Calculated properties

crystal  method  remark  decadic logarithm of the forward rate coefficient in s⁻¹ at 200 °C  decadic logarithm of the forward rate coefficient in s⁻¹ at 300 °C  decadic logarithm of the forward rate coefficient in s⁻¹ at 400 °C  log10 of the backward rate constant in site⁻¹ s⁻¹ at 300 °C and unit coverages
reaction Ir(CH3NC(CH2)NCH3)(CO)2* → Ir(CO)2* + CH3NC(CH2)NCH3* on Si-terminated IrSi(011) (axes b < a < c)  harmonic transition-state theory on optB88-vdW//rev-vdW-DF2  the same calculation in rev-vdW-DF2 missed its lab check on barriers  8.0  8.9  9.5  4.6